Simulation summary

Compound & Space group & System & Theory & Remark & Result \\
\hline
silicon & - & Ge_{Si}-N_{Si}, in its lowest form at each charge & DD-r2SCAN & - & relaxation volume (charge state -1, electron reservoir at the VBM) -19.7 Å3; charge-state -1 relaxation volume, Fermi level pinned to the conduction band edge -17.0 Å3; formation energy shift per percent of tensile biaxial (001) strain, q = -1, at E_F = E_V 154 meV/%; strain derivative of the defect formation energy for uniaxial stress along [110] (tensile strain positive), charge state -1, E_F at the VBM, minimum over defect orientations -4 meV/%; max ∂E_form/∂ε for [110] uniaxial stress, tension positive, maximum taken over orientations, charge state q = -1, ε_F = VBM 148 meV/% \\
α-quartz silica & No. 154 & C_{Si}-Cu_{i}, in its lowest form at each charge & DFT (r2SCAN) & not checked against measurements & relaxation volume (charge state +2, electron reservoir at the VBM) -10.0 Å3; charge-state +2 relaxation volume, Fermi level pinned to the conduction band edge 19.8 Å3 \\
IGZO & No. 10 & Si_{Ga}-Zn_{Ga}, with its cations ordered, in its lowest form at each charge & HSEsol & not checked against measurements & defect relaxation volume for q = 0 -0.2 Å3; biaxial strain coefficient of the formation energy, (001) plane, tensile strain positive, charge state q = 0 84 meV/%; slope of defect formation energy vs. axial tensile strain, uniaxial stress in the [100] direction, q = 0 33 meV/% \\
zinc telluride & - & H_{i} center, in its lowest form at each charge & DD-r2SCAN & not checked against measurements & relaxation volume (charge state +1, electron reservoir at the VBM) 18.3 Å3; charge-state +1 relaxation volume, Fermi level pinned to the conduction band edge 35.2 Å3; formation energy shift per percent of tensile biaxial (001) strain, q = +1, at E_F = E_V -53 meV/%; strain derivative of the defect formation energy for uniaxial stress along [110] (tensile strain positive), charge state +1, E_F at the VBM, minimum over defect orientations -33 meV/%; max ∂E_form/∂ε for [110] uniaxial stress, tension positive, maximum taken over orientations, charge state q = +1, ε_F = VBM -20 meV/% \\
m-hafnium oxide & - & Al_{Hf}-H_{i}, in its lowest form at each charge & DD-r2SCAN & not checked against measurements & defect relaxation volume for q = 0 -1.4 Å3; biaxial strain coefficient of the formation energy, (001) plane, tensile strain positive, charge state q = 0 157 meV/%; slope of defect formation energy vs. axial tensile strain, uniaxial stress in the [100] direction, q = 0 2 meV/% \\
aluminum nitride & - & Cl_{N} center, in its lowest form at each charge & hybrid DFT (HSE06) & not checked against measurements & relaxation volume (charge state +1, electron reservoir at the VBM) 13.9 Å3; charge-state +1 relaxation volume, Fermi level pinned to the conduction band edge 20.9 Å3; formation energy shift per percent of tensile biaxial (001) strain, q = +1, at E_F = E_V -158 meV/%; strain derivative of the defect formation energy for uniaxial stress along [100] (tensile strain positive), charge state +1, E_F at the VBM, minimum over defect orientations -63 meV/%; max ∂E_form/∂ε for [100] uniaxial stress, tension positive, maximum taken over orientations, charge state q = +1, ε_F = VBM -43 meV/% \\
titanium aluminum nitride (Ti2AlN) & No. 194 & vacancy-mediated Al self-diffusion, self-diffusion & DFT (r2SCAN) & - & relaxation volume in the lowest-energy state 0.0 Å3; relaxation volume ΔV_rel at the transition state 2.3 Å3 \\
m-zirconia & - & Hf_{i} center, in the lowest form on its migration path & DFT (r2SCAN) & a rival form or path lies close; not checked against measurements & relaxation volume (charge state +4, electron reservoir at the VBM) 20.3 Å3; charge-state +4 relaxation volume, Fermi level pinned to the conduction band edge 20.8 Å3 \\
corundum (alumina) & - & N_{O}-H_{i}, in its lowest form at each charge & HSEsol & not checked against measurements & defect relaxation volume for q = 0 3.4 Å3; biaxial strain coefficient of the formation energy, (001) plane, tensile strain positive, charge state q = 0 -66 meV/%; lowest slope of formation energy vs. tensile strain among defect orientations, uniaxial stress along [100], charge 0 -34 meV/%; strain derivative of the defect formation energy for uniaxial stress along [100] (tensile strain positive), charge state 0, maximum over defect orientations -16 meV/% \\
Al6Re intermetallic & No. 63 & Al_{i} center, Al-Al dumbbell on Al's site, oriented about ⟨1-12⟩ & DFT (r2SCAN) & - & Ω_rel (supercell size: 112 sites) 8.1 Å3 \\
β-silicon carbide & - & H_{i} center, in the lowest form on its migration path & hybrid DFT (HSE06) & not checked against measurements & relaxation volume (charge state +1, electron reservoir at the VBM) 1.8 Å3; charge-state +1 relaxation volume, Fermi level pinned to the conduction band edge 1.4 Å3 \\
β-gallium oxide & - & Mg_{Ga} center, in its lowest form at each charge & DD-r2SCAN & not checked against measurements & relaxation volume (charge state +1, electron reservoir at the VBM) 5.7 Å3; charge-state +1 relaxation volume, Fermi level pinned to the conduction band edge 12.8 Å3 \\
germanium & - & Ag_{i} center, in the lowest form on its migration path & DFT (r2SCAN) & this method missed its lab check & relaxation volume (charge state +1, electron reservoir at the VBM) 19.2 Å3; charge-state +1 relaxation volume, Fermi level pinned to the conduction band edge 26.7 Å3 \\
bixbyite indium oxide & - & F_{O}-V_{O}, in the lowest form on its migration path & DFT (PBEsol) & the pair may not be bound; a rival form or path lies close; not checked against measurements & relaxation volume (charge state +3, electron reservoir at the VBM) 7.7 Å3; charge-state +3 relaxation volume, Fermi level pinned to the conduction band edge 23.6 Å3 \\
ruthenium aluminide & No. 221 & V_Ru–B complex, B next to 7 Ru and 1 Al, one Al atom moved from its own site to a site of Ru & DFT (r2SCAN) & rough, from a coarse k-mesh & relaxation volume -3.8 Å3 \\
gallium arsenide & No. 216 & As-site Bi at the (111) ESF, charge 0 & r2SCAN (VASP) & - & relaxation volume at a bulk-like site far from the fault plane 15.3 Å3 \\
carbon & No. 227 & Al_{C}-V_{C}, in its lowest form at each charge & DFT (r2SCAN) & - & relaxation volume (charge state -1, electron reservoir at the VBM) 4.8 Å3; charge-state -1 relaxation volume, Fermi level pinned to the conduction band edge 3.9 Å3; formation energy shift per percent of tensile biaxial (001) strain, q = -1, at E_F = E_V -239 meV/%; strain derivative of the defect formation energy for uniaxial stress along [110] (tensile strain positive), charge state -1, E_F at the VBM, minimum over defect orientations -241 meV/%; max ∂E_form/∂ε for [110] uniaxial stress, tension positive, maximum taken over orientations, charge state q = -1, ε_F = VBM 4 meV/% \\
β-silicon nitride & - & C_{Si}-P_{Si}, in its lowest form at each charge & DD-r2SCAN & not checked against measurements & relaxation volume (charge state -1, electron reservoir at the VBM) -5.4 Å3; charge-state -1 relaxation volume, Fermi level pinned to the conduction band edge -7.6 Å3; formation energy shift per percent of tensile biaxial (001) strain, q = -1, at E_F = E_V 220 meV/%; strain derivative of the defect formation energy for uniaxial stress along [100] (tensile strain positive), charge state -1, E_F at the VBM, minimum over defect orientations 50 meV/%; max ∂E_form/∂ε for [100] uniaxial stress, tension positive, maximum taken over orientations, charge state q = -1, ε_F = VBM 90 meV/% \\